PBEsol run on monoclinic ordered In₀.₂₅Al₀.₇₅As₀.₂₅Sb₀.₇₅ (space group Cm, no. 8), +1% equibiaxial strain in (001) (remark: without LO-TO splitting) finished: highest optical phonon frequency at Γ = 336 cm⁻¹
r²SCAN run on tetragonal NiPdIn₂ (space group P4/mmm, no. 123), applied [001]–[100] shear of +6.75% (remark: without LO-TO splitting) finished: highest optical phonon frequency at Γ = 209 cm⁻¹
SevenNet-l3i5 (machine-learned potential) run on monoclinic AuAg₂Pd₆Mg₃ (space group C2/m, no. 12), +0.8% equibiaxial strain in (001) (remark: without LO-TO splitting) finished: highest optical phonon frequency at Γ = 237 cm⁻¹
r²SCAN run on tetragonal AgLaTe (space group P4/nmm, no. 129), -0.75% [100] uniaxial strain (remark: without LO-TO splitting) finished: highest optical phonon frequency at Γ = 140 cm⁻¹